Computed values

| crystal | symmetry | method | alloy formation enthalpy from the C2/m parent compounds Ga₂O₃ and Al₂O₃ [meV/atom] |
|---|---|---|---|
| ordered Al₁.₅Ga₀.₅O₃ | #8 | PBEsol | 16.32 |